HSE06 hybrid DFT run on BaV8O21 [P-1] finished: magnetic moment per atom = 0.0 μB/atom
r2SCAN+rVV10 run on monoclinic Zn3Ga2Se6 (zinc gallium selenide) [C2] finished: magnetic moment per atom = 0.0 μB/atom
r2SCAN+U run on triclinic SrCo2As2O8 [P-1] finished: magnetic moment per atom = 0.0 μB/atom
r2SCAN+rVV10 run on monoclinic yttrium digermanate [P21/m] finished: magnetic moment per atom = 0.0 μB/atom
r2SCAN meta-GGA run on rhombohedral AgAsO3 [R-3] finished: magnetic moment per atom = 0.0 μB/atom
r2SCAN+rVV10 run on hexagonal Hf5CuSb3 (hafnium copper antimonide) [P63/mcm] finished: magnetic moment per atom = 0.0 μB/atom
r2SCAN+rVV10 run on tetragonal Ba2TeF2 [I4/mmm] finished: magnetic moment per atom = 0.0 μB/atom
r2SCANh run on triclinic Ga8Cd8P8OS7 [P1] finished: magnetic moment per atom = 0.0 μB/atom
r2SCAN+rVV10 run on tetragonal Ti2SnO6 (titanium tin oxide) [P42/mnm] finished: magnetic moment per atom = 0.0 μB/atom
r2SCAN+rVV10 run on La4Al2O9 [P21/c] finished: magnetic moment per atom = 0.0 μB/atom
r2SCAN meta-GGA run on LaAu2Si2 [I4/mmm] finished: magnetic moment per atom = 0.0 μB/atom
r2SCAN meta-GGA run on tetragonal UFeIr2 intermetallic [P4/mmm] finished: magnetic moment per atom = 0.4 μB/atom
r2SCAN+rVV10 run on monoclinic Zr5S2 (zirconium sulfide) [C2/c] finished: magnetic moment per atom = 0.0 μB/atom
r2SCAN meta-GGA run on orthorhombic HfTaB2 (hafnium tantalum boride) [Pmmn] finished: magnetic moment per atom = 0.0 μB/atom
r2SCAN+U run on tetragonal BFO finished: magnetic moment per atom = 0.0 μB/atom [measured: BiFeO3 (perovskite): saturation moment per atom 0.01 μB (in a saturating field, 5 K, weak ferromagnetism of canted antiferromagnet, epitaxial film, SQUID magnetometry)]
r2SCAN meta-GGA run on tetragonal CaCu4Ga2 intermetallic [I4/mmm] finished: magnetic moment per atom = 0.0 μB/atom
r2SCAN+rVV10 run on hexagonal CaNi4Zn intermetallic [P-6m2] finished: magnetic moment per atom = 0.2 μB/atom
r2SCAN+rVV10 run on orthorhombic Pd2CaPH [Cmcm] finished: magnetic moment per atom = 0.0 μB/atom
r2SCAN meta-GGA run on orthorhombic potassium gadolinium double molybdate [Pbcn] (remark: the magnetic order is undecided) finished: magnetic moment per atom = 0.0 μB/atom
r2SCAN meta-GGA run on orthorhombic RuSi2 (ruthenium silicide) [Cmce] finished: magnetic moment per atom = 0.0 μB/atom
PBE0 run on orthorhombic Bi24V2O41 (bismuth vanadium oxide) [P222] finished: magnetic moment per atom = 0.0 μB/atom
r2SCAN+U run on triclinic WFeLaCaO6 [P1] finished: magnetic moment per atom = 0.0 μB/atom
r2SCAN0 run on monoclinic OsY8Si7O28 [Cm] finished: magnetic moment per atom = 0.0 μB/atom
r2SCAN+rVV10 run on rhombohedral Ge4As2Te7 [R-3m] finished: magnetic moment per atom = 0.0 μB/atom
r2SCAN meta-GGA run on triclinic Ba8Sr7TcO32 [P1] (remark: the magnetic order is undecided) finished: magnetic moment per atom = 0.1 μB/atom
r2SCANh run on trigonal Pt8Sr8PoTe7O48 [P312] finished: magnetic moment per atom = 0.0 μB/atom
r2SCAN0 run on yttrium monoaluminate perovskite finished: magnetic moment per atom = 0.0 μB/atom
r2SCAN meta-GGA run on Ru2AlGe [Fm-3m] finished: magnetic moment per atom = 0.0 μB/atom
r2SCAN meta-GGA run on orthorhombic Pr3Cu4Sn4 intermetallic [Immm] (remark: 4f moments left out) finished: magnetic moment per atom = 0.0 μB/atom
r2SCAN meta-GGA run on monoclinic potassium dichromate(VI) [C2/c] finished: magnetic moment per atom = 0.0 μB/atom
r2SCAN+rVV10 run on monoclinic Ga15CrSi8Te8 [C2] finished: magnetic moment per atom = 0.0 μB/atom
r2SCAN meta-GGA run on orthorhombic barium monouranate [Pbcm] finished: magnetic moment per atom = 0.0 μB/atom